1. Sc₆SiS₅ in No. 12: DFT-r2SCAN density of states at the Fermi level 0.42 per eV per atom
2. Ti₅Mn₄Au in No. 123: DFT-r2SCAN density of states at the Fermi level 0.69 per eV per atom
3. SrCu2GeP in I4mm: DFT-r2SCAN density of states at the Fermi level 0.23 per eV per atom
4. Y₂CoIr₃P₄ in No. 115: DFT-r2SCAN density of states at the Fermi level 0.41 per eV per atom
5. ScTe₅ in No. 8: r2SCAN+rVV10 density of states at the Fermi level 0.24 per eV per atom
6. Ca₅Cu₃ in No. 140: DFT-r2SCAN density of states at the Fermi level 0.58 per eV per atom
7. Sc₂Mg₃ in No. 166: DFT-r2SCAN density of states at the Fermi level 0.66 per eV per atom
8. Y2Pt4AuSi3 in P-4m2: DFT-r2SCAN density of states at the Fermi level 0.59 per eV per atom
9. Y₅Mg₄Pt₂ in No. 55: DFT-r2SCAN density of states at the Fermi level 0.88 per eV per atom
10. Cu2AuGa2 in C2/m: DFT-r2SCAN density of states at the Fermi level 0.29 per eV per atom
11. AuIr₂Te₄ in No. 227: r2SCAN+rVV10 density of states at the Fermi level 0.48 per eV per atom
12. Nb₄MoSe₁₀ in No. 160: r2SCAN+rVV10 density of states at the Fermi level 0.32 per eV per atom
13. Li6Tl3In in P21/m: DFT-r2SCAN density of states at the Fermi level 0.30 per eV per atom
14. La₅Ir₂ in No. 15: DFT-r2SCAN density of states at the Fermi level 1.02 per eV per atom
15. MgRuB in No. 70: DFT-r2SCAN density of states at the Fermi level 0.22 per eV per atom
16. Sr3Mg2Ag4 in C2/m: DFT-r2SCAN density of states at the Fermi level 0.51 per eV per atom
17. Sc3TaMn8 in P1: DFT-r2SCAN density of states at the Fermi level 0.76 per eV per atom
18. Ti₃Ir₂CuGaAl₂ in No. 38: DFT-r2SCAN density of states at the Fermi level 0.27 per eV per atom
19. Y4Rh9Ga5 in R-3m: DFT-r2SCAN density of states at the Fermi level 0.47 per eV per atom
20. Sc₃SnN in No. 221: DFT-r2SCAN density of states at the Fermi level 0.57 per eV per atom
21. Ca₂Au₃ZnAl₄ in No. 115: DFT-r2SCAN density of states at the Fermi level 0.40 per eV per atom
22. Ti₂CrCo in No. 225: DFT-r2SCAN density of states at the Fermi level 1.01 per eV per atom
23. LaScGe in I4/mmm: DFT-r2SCAN density of states at the Fermi level 0.51 per eV per atom
24. Mg₄Ag₂ZnGa₂ in No. 2: DFT-r2SCAN density of states at the Fermi level 0.24 per eV per atom